DFT results

[DD-PBE0 on HSE06 geometries] w-AlN, Ge on the Al site next to a N vacancy, charge +1, spin 1/2, about Cs symmetry, nucleus: N with 3 Al at 1.89 to 1.91 Å and 1 Ge at 1.93 Å, 1.93 Å from the atom with the most spin: a_iso(¹⁴N) = 18.9 MHz, dipolar hyperfine coupling T of ¹⁴N (A∥ = A_iso + 2T) = 2.99 MHz, e²Qq/h (¹⁴N) = 1.65 MHz, spin-up minus spin-down electron count in the atom's Voronoi cell = 0.060 electrons